DFT results

ZrSSe, two-dimensional (2D) nanosheet, -0.8% in-plane biaxial strain / vdW-DF-C09 / reciprocal of the direction-averaged inverse hole effective mass 0.192 mₑ / elastic strain energy 1.348 meV per atom / average in-plane stress σ2D (+ tensile, − compressive) -0.788 N/m
Sb2Ge2Se2S3 [P3m1, No. 156] / rev-vdW-DF2 (remark: doubtful: the gap is so narrow that the bands may be inverted) / reciprocal of the direction-averaged inverse hole effective mass 0.204 mₑ